DFT results

| formula | symmetry | functional | remark | result | expt. |
|---|---|---|---|---|---|
| tetragonal ZrF4 | P4_2/m | r2SCAN meta-GGA | without LO-TO splitting | highest phonon wavenumber at q = 0 (without LO–TO splitting) 631 cm⁻¹ | - |
| tetragonal NOClF4 | I4/m | r²SCAN+D4 | - | principal EFG component Vzz at Cl -75.64 10²¹ V/m²; asymmetry parameter of the electric field gradient at the chlorine site 0.00; ³⁵Cl nuclear quadrupole resonance frequency 74.71 MHz; ³⁵Cl nuclear quadrupole coupling constant 149.42 MHz | - |
| tetragonal CaNiZnSi2 | I-4m2 | phonons alone in r²SCAN, at 300 K | - | r2SCAN electron mean free path at 300 K 12.5 nm | - |
| tetragonal WGeSi | I4mm | r²SCAN+rVV10 | - | average volume per atom 14.1 Å3/atom | - |
| Mg3In | Fm-3m | DFT (PBE) | - | net spin moment 0.00 μ_B/atom | - |
| tetragonal Ru2Al3 | I4/mmm | r²SCAN, from the Fermi surface | - | directionally averaged Drude plasma energy 4.40 eV | - |
| tetragonal TeO2 | P4_12_12 | G0W0 with spin-orbit coupling | - | calculated E_gap 5.16 eV | optical gap 3.75 eV (α) |
| rhombohedral PbHgO3 | R3c | r2SCAN meta-GGA | - | net spin moment 0.00 μ_B/atom | - |